DFT results

surface reaction Rh(CH2CHCH2)(CO)2_ads → Rh(CH2CHCH)(CO)2_ads + H_ads on Rh(211) with 11.2 × 10¹⁴ cm⁻² of preadsorbed H, periodic surface cell of 1.07 square nanometres by r²SCAN+rVV10//rev-vdW-DF2 (remark: the same calculation in rev-vdW-DF2 missed its lab check on clean surfaces' barriers; the layer rearranges into a higher form than its reference, and a lower one may exist; the slab's lower magnetic state isn't used; it binds differently on the clean surface) -> coverage-induced shift of the transition-state energy from its clean-surface value, both relative to the gas phase 1.17 eV
the reaction Al(CH3)Cl* → AlCl* + CH3* on Al-terminated Al3Ta(110) precovered with 9.3 C per nm², 1.4 nm² cell by optB88-vdW//rev-vdW-DF2 (remark: the same calculation in rev-vdW-DF2 missed its lab check on clean surfaces' barriers; the layer has a lower arrangement that the search missed; the surface itself rearranges; the search may have missed a lower arrangement of the layer; may include a further rebuilding of the surface; the clean surface was searched harder than the layer; only an estimate, as no saddle converged) -> coverage-induced shift of the transition-state energy from its clean-surface value, both relative to the gas phase -1.43 eV
the reaction Al(CH3)2Cl* → Al(CH3)Cl* + CH3* on Al/Ni-terminated NiAl(110) precovered with 2.4 dmap per nm², 1.64 nm² cell, dmap: 1-dimethylamino-2-propoxide by r²SCAN+rVV10//rev-vdW-DF2 (remark: the same calculation in rev-vdW-DF2 missed its lab check on clean surfaces' barriers; the layer has a lower arrangement that the search missed; the barrier may be too high, as the path starts above the reactants' lowest state; the layer rearranges into a higher form than its reference, and a lower one may exist; the clean surface's cell may differ in width) -> coverage-induced shift of the transition-state energy from its clean-surface value, both relative to the gas phase 0.49 eV
MoO2Cl2* → MoO2Cl* + Cl* on O-precovered, Si-terminated Mo3Si(110) (11.8 O/nm²), periodic surface cell of 1.35 square nanometres by optB88-vdW//rev-vdW-DF2 (remark: the same calculation in rev-vdW-DF2 missed its lab check on clean surfaces' barriers; the layer has a lower arrangement that the search missed; the surface itself rearranges; the layer rearranges into a higher form than its reference, and a lower one may exist) -> coverage-induced shift of the transition-state energy from its clean-surface value, both relative to the gas phase 1.77 eV
WOCl4* → WOCl3* + Cl* over Si-terminated tetragonal WSi2(112) in the presence of 4.8 CH3 per nm², periodic surface cell of 1.24 square nanometres by RPBE//rev-vdW-DF2 (remark: the surface itself rearranges; the layer rearranges into a higher form than its reference, and a lower one may exist; the clean surface was searched harder than the layer; DFT didn't follow the whole path; it binds differently on the clean surface; the clean surface's value is doubtful) -> coverage-induced shift of the transition-state energy from its clean-surface value, both relative to the gas phase 3.27 eV
reaction Ru(CH2CHCHCH2)(PhEt)* → Ru(CH2CHCHCH2)* + PhEt* on Ru(10-15) precovered with 5.9 O per nm², 1.69 nm² cell, PhEt: ethylbenzene by r²SCAN+rVV10//rev-vdW-DF2 (remark: the same calculation in rev-vdW-DF2 missed its lab check on clean surfaces' barriers; the layer rearranges into a higher form than its reference, and a lower one may exist; the search may have missed a lower arrangement of the layer; a lower path, on which other bonds change too, may exist; the clean surface's value is doubtful; only an estimate, as no saddle converged) -> coverage-induced shift of the transition-state energy from its clean-surface value, both relative to the gas phase 2.22 eV
HCOOH* + F* → HCOO* + HF* on Mo(321) predosed to 10.8 F per nm², periodic surface cell of 1.11 square nanometres by RPBE//rev-vdW-DF2 (remark: it binds differently on the clean surface) -> coverage-induced shift of the transition-state energy from its clean-surface value, both relative to the gas phase 2.87 eV
elementary step SiH3CH3* → SiH2CH3* + H* on RuSi(110) (CsCl structure, Ru/Si termination) precovered with 14.4 Si nm⁻², periodic surface cell of 0.97 square nanometres by rev-vdW-DF2 (remark: this method missed its lab check on clean surfaces' barriers; it binds differently on the clean surface) -> coverage-induced shift of the transition-state energy from its clean-surface value, both relative to the gas phase 1.77 eV